La₄SbAs₃ (Pmmm, no. 47) | r2SCAN+rVV10 | Re(ε) at 633 nm: 7.9 | imaginary part of the dielectric constant at a wavelength of 633 nm: 8.5
plutonium osmium silicide (Pu₂Os₃Si) (R3̄m, no. 166) | r2SCAN meta-GGA | Re(ε) at 633 nm: -6.1 | imaginary part of the dielectric constant at a wavelength of 633 nm: 30
intermetallic Sc₂Au₄ZnIn (R3̄m, no. 166) | r2SCAN meta-GGA | Re(ε) at 633 nm: -7.8 | imaginary part of the dielectric constant at a wavelength of 633 nm: 10
yttrium scandium sulfide (YSc₃S₄) (Cmmm, no. 65) | r2SCAN meta-GGA | Re(ε) at 633 nm: -6.1 | imaginary part of the dielectric constant at a wavelength of 633 nm: 1.9